## monoclinic thallium magnesium indium sulfide TlMg$_4$In$_7$S$_{16}$ [P2/m, #10]
r2SCAN results
shallow-donor binding energy in the hydrogenic effective-mass approximation: 15.0 meV
effective Bohr radius of a hydrogenic donor: 35.6 Å
total (electronic + ionic) dielectric constant ε$_0$ for screening of a point charge: 13.4

## Pd2Pt4Te11 [P-3m1]
r2SCAN+rVV10 results
ΔE$_f$: -0.32 eV atom⁻¹

## trigonal silver tin fluoride Ag$_2$SnF$_6$ [P$\bar{3}$1m, #162]
HSE06 results
calculated direct gap E$_g$^dir: 3.40 eV

## monoclinic cadmium zinc oxide CdZn$_3$O$_4$ [P2$_1$, #4], (30$\bar{2}$) facet
r2SCAN results
surface energy per unit area: 1.07 J m⁻²

## tetragonal calcium ruthenium oxide Ca$_9$Ru$_2$O$_9$ [I4/mmm, #139], (001) facet
r2SCAN results
surface energy per unit area: 0.75 J m⁻²

## MgZr2Ta3C6 [P-3m1]
r2SCAN results
volume per atom: 11.9 Å³ per atom

## TaS2Cl2 [C2/m]
G0W0 with spin-orbit coupling results
calculated energy gap: 3.05 eV

## orthorhombic praseodymium osmium boride PrOs$_2$B$_2$ [Fddd, #70]
r2SCAN results
density ρ: 11.85 g cm⁻³
decomposition energy ΔE$_d$ (compound minus competing phases): -53 meV/atom
electronic DOS g(E$_F$): 0.36 per eV per atom

## Zr [Fm-3m], no spin
r2SCAN results
density ρ: 6.49 g cm⁻³
cohesive energy (E$_{coh}$): 5.62 eV atom⁻¹
electronic DOS g(E$_F$): 1.431 per eV per atom
expt.: Zr (P63/mmc): cohesive energy 611 kJ/mol (298 K); Zr (hexagonal, P63/mmc): density 6.51 g/cm³ (298 K)

## orthorhombic KSi$_3$As$_3$ [Pbam, #55]
HSE06 results
calculated direct gap E$_g$^dir: 2.07 eV

## Ca3Sc8In3S16 [P63/mmc], (0001) surface
r2SCAN+rVV10 results
surface energy per unit area: 0.26 J m⁻²

## cubic La$_2$Po$_2$O$_7$ [Fd$\bar{3}$m, #227]
r2SCAN+rVV10 results
volume per atom: 15.8 Å³ per atom

## trigonal nickel silver germanide Ni$_{48}$Ag$_{13}$Ge$_{18}$ [P$\bar{3}$, #147]
r2SCAN results
remark: the magnetic order is undecided
largest site-resolved magnetic moment: 0.07 Bohr magnetons
magnetization: 0.02 T
modulus of the electron spin polarization P(E$_F$): 27 %
energy of the lowest non-ferromagnetic order relative to the ferromagnetic state: 0.0 meV per magnetic atom

## Ba2NdCu3O6 [P4/mmm]
r2SCAN results
volume per atom: 15.0 Å³ per atom

## cubic RuSb$_2$ (ruthenium diantimonide) [Pa$\bar{3}$, #205]
r2SCAN results
density ρ: 8.55 g cm⁻³
cohesive energy (E$_{coh}$): 3.75 eV atom⁻¹
electronic DOS g(E$_F$): 0.891 per eV per atom
expt.: RuSb2 (loellingite, Pnnm): density 9.063 g/cm³ (298 K)

## hexagonal Ni-Pt-Sn compound NiPtSn [P6$_3$/mmc, #194], (11$\bar{2}$0) facet, NSP calculation
r2SCAN results
surface energy per unit area: 1.12 J m⁻²

## rhombohedral ThBaSbS [R3m, #160]
r2SCAN+rVV10 results
density ρ: 6.81 g cm⁻³
decomposition energy ΔE$_d$ (compound minus competing phases): 90 meV/atom
cohesive energy (E$_{coh}$): 5.29 eV atom⁻¹
electronic DOS g(E$_F$): 0.58 per eV per atom

## monoclinic lithium copper hafnium oxide Li$_{23}$CuHf$_{12}$O$_{36}$ [C2, #5]
HSE06 results
calculated energy gap: 3.87 eV

## NiPtO3 [P21/c], (001) surface, on: cation
r2SCAN+U results
adsorption energy E$_{ads}$ of NH$_3$ on a surface metal or metalloid cation: -2.29 eV

## FeVSi2O6 [Pbca]
r2SCAN+U results
modulus of rigidity (G): 61 GPa
Young modulus: 152 GPa

## orthorhombic Zr$_2$N$_2$Te [Immm, #71]
r2SCAN, harmonic results
lowest zone-centre optical mode frequency calculated with r2SCAN (negative if imaginary): 32 cm⁻¹
ω$_{max}$(Γ) (r2SCAN, no LO-TO splitting): 625 cm⁻¹
min. cell-doubling phonon freq. (r2SCAN, imaginary as negative): -33 cm⁻¹
phonon ω$_{min}$ (r2SCAN, negative if imaginary, else 0): -33 cm⁻¹
maximum phonon energy ħω_max (r²SCAN): 750 cm⁻¹

## Rh2O3(II)-type alumina
r2SCAN results
K$_0$: 256 GPa
expt.: Al2O3 (phase not stated): bulk modulus 239 GPa

## Mg6MnO8 [Cmcm], (110) surface
r2SCAN results
surface energy per unit area: 1.56 J m⁻²

## rock-salt MgSe [Fm-3m]
HSE06 results
calculated energy gap: 2.68 eV
expt.: MgSe (zinc blende, F-43m): band gap 4.05 eV (300 K)